Computed values

Zn₂SbBr (space group I4̄2d, No. 122); GGA-PBEsol; electron effective mass: 0.09 m₀
CaCdO₂ (space group R3̄m, No. 166); mBJ; electron effective mass: 0.41 m₀